Computed values

Within PBE+D3, Te substituting for Cl in matlockite-type BaFCl (P4/nmm) (1 in 8) is found to have a calculated maximum gap around the Fermi energy of 3.456 eV and a calculated energy gap between occupied and unoccupied states of 0.338 eV.

Within DFT-PBE, the (10-10) surface of RuNi (R-3m) (5.3 Å film) is found to have a DOS near E$_F$ (about ±0.2 eV) of 2.002 states/eV per atom.

Within PBE+D3(BJ), hexagonal LaIBr (P-6m2, #187) is found to have a lattice constant a of 4.159 Å and a c lattice constant of 14.34 Å.

Neutral cobalt on the silicon site in FeSi-type CoSi (32-atom cell) was studied in DFT-PBE, where its average nearest-neighbor outward relaxation at the defect site equals 0.002 Å and its maximum displacement of a host atom from its unrelaxed position equals 0.112 Å.

The (101) surface of theta-Al2Cu (I4/mcm) (9.5 Å film) was studied in DFT-PBE, where its DOS near E$_F$ (about ±0.2 eV) equals 0.403 states/eV per atom.

A neutral lutetium vacancy defect in tetragonal LuH$_2$ (I4/mmm, #139) (under -2% of biaxial strain in the (001) plane, 24-atom cell) was studied in optB88-vdW, where its DOS near E$_F$ (about ±0.4 eV) equals 0.192 states/eV per atom.

trigonal FeCoPtNi$_9$ (P3m1, #156) was studied in PW91, where its DOS near E$_F$ (about ±0.4 eV) equals 1.254 states/eV per atom, its spin polarization near the Fermi level equals -62.73 % and its largest single-site spin moment (m$_{max}$) equals 2.956 Bohr magnetons.

Within PET-OMAD-S (machine-learned potential), a rhombohedral Al$_4$P$_3$Sb(11-20) slab (R3m, #160) (4.0 Å film) is found to have a surface energy per unit area of 0.7 J/m².

Within DFT-PBE, an arsenic dopant on a silicon site in C11b MoSi$_2$ (1 in 18) is found to have a DOS near E$_F$ (about ±0.4 eV) of 0.168 states/eV per atom.

The (110) surface of LiPd2Sb (Fm-3m) (9.0 Å film) was studied in DFT-r2SCAN, where its DOS near E$_F$ (about ±0.2 eV) equals 0.480 states/eV per atom.

monoclinic ZrHf$_2$TiN$_4$ (Cm, #8) was studied in DFT-PBEsol, where its average bond length from Ti to its 6 closest atoms equals 2.193 Å and its average bond length from Hf to its 6 closest atoms equals 2.220 Å.

Within vdW-DF, a trigonal WMoC(11-20) slab (P3m1, #156) (6.1 Å film) (remark: doubtful: it includes the strain energy of another functional's geometry) is found to have a surface energy per unit area of 3.0 J/m².